alpha-cristobalite SiO₂(101) with 4.9 surface NH₂ sites/nm², reaction N-H* + MoCl5 → N-MoCl4* + HCl, 1.63 nm² supercell, gas pressure 10 Pa by transition-state theory on HSE06-D3(BJ)//r²SCAN+rVV10 (remark: r2SCAN+rVV10 missed its lab check on sticking probabilities; the adsorbed by-product has given its proton to another atom; the slab has a lower form; the surface is metastable, as it has a lower form) => log10 of the reverse rate constant in s⁻¹ (250 °C) 9.5
dissociation of adsorbed C₂H₄ into 2 adsorbed CH₂ on Ru(0001) by RPBE//rev-vdW-DF2 => activation barrier from the adsorbed reactant 1.03 eV, energy of the transition state relative to the gas-phase reactant 0.50 eV